1. adsorbed CH3C on Rh(111): rev-vdW-DF2 d_min(C–Rh), adsorbate C to surface Rh 1.98 Å, C–C bond length in the adsorbate 1.49 Å, d_C–H of the adsorbed species 1.10 Å